rev-vdW-DF2 run on *PtF6 → *PtF5 + *F over Pt(111) finished: transition-state Pt–F bond length for the bond being broken = 2.61 Å, ν_imag of the transition state (magnitude, slab frozen) = 119 1/cm, Q_ads^TS (Bader, net) = -1.30 e, ΔE_ZPE‡ for the forward reaction = -0.03 eV